DFT results

Cu2PBr(11-20) (R3m), 3.6 Å thin film
functional: PBE
work function: 5.0 eV

FeB-type TiSi(100), 12.8 Å thin film
functional: PBEsol
work function: 2.7 eV

W2MoSi6(001) (Immm), 4.8 Å thin film
functional: LDA
work function: 5.2 eV

TaSnSe4 (P2/m), sheet, 1-layer slab
functional: PBE+D3(BJ)
work function: 5.3 eV

VNbSe4 (P2/m), sheet, 2 layers
functional: PBE+D3(BJ)
work function: 5.0 eV

Mg5Au (R32), (10-10) surface, 7.7 Å film
functional: PBE
work function: 3.6 eV

δ′-NbN(11-20), 6.0 Å thin film
functional: vdW-DF-cx
work function: 3.7 eV
observed: NbN (phase not stated): work function 3.92 eV

NiSi(001) (Pmmn), 4.7 Å thin film
functional: RPBE
work function: 4.4 eV
observed: NiSi (Pnma): work function 4.84 eV

ZrVP(100) (Pnma), 9.8 Å thin film
functional: PBE
work function: 4.6 eV

NiSiAs(110) (F-43m), 7.9 Å thin film
functional: r2SCAN
work function: 4.8 eV

IrAsI (P3m1), sheet, 2 ML
functional: PBE
remark: doubtful
work function: 4.3 eV

HfWO4(101) (P4/mmm), 5.8 Å thin film
functional: PBE
work function: 3.8 eV

alpha-Ti2O3(0001), 9.3 Å thin film
functional: PBEsol
work function: 3.2 eV
observed: Ti2O3 (R-3c): work function 3.9 eV (single crystal, (10-12) face, UHV cleaved)

PbSnSe3 (P3m1), sheet, 2 ML
functional: r2SCAN+rVV10
remark: doubtful
work function: 6.0 eV

MnNiAlSi(110) (F-43m), 4.0 Å thin film
functional: LDA
work function: 4.6 eV

CoNi (R-3m), (10-10) surface, 4.9 Å film
functional: optB88-vdW
work function: 4.4 eV